First-principles data

1. BiCo2F9 (P321): r2SCAN meta-GGA (remark: doubtful) average DOS within approximately ±0.4 eV of the Fermi level 0.521 states/eV per atom
2. RuCoNiSi6 (Imm2), at a pressure of 3 GPa: r2SCAN meta-GGA average DOS within approximately ±0.2 eV of the Fermi level 0.303 states/eV per atom